{"compound": "CH2 adsorbed on bare Rh(111)", "system": "coverage 1.01 per nm², intact", "method": "vdW-DF2", "remark": "at best metastable, as a reacted form is lower in r2SCAN+rVV10", "shortest C_ads–Rh_surf bond distance [Å]": 2.07}